| Crystal | Space group | Method | ΔE<sub>f</sub> [eV atom⁻¹] |
|---|---|---|---|
| monoclinic SnMg<sub>2</sub>Cs<sub>2</sub>Te<sub>4</sub> | C2/m | DFT-LDA | -0.85 |
| CsCaSbBr6 | P312 | PET-OMAD-S (machine-learned potential) | -1.50 |
| rhombohedral Ba<sub>2</sub>PCl | R-3m | GGA-PBEsol | -1.70 |
| Mo2Ni | I4/mcm | rVV10 | 0.07 |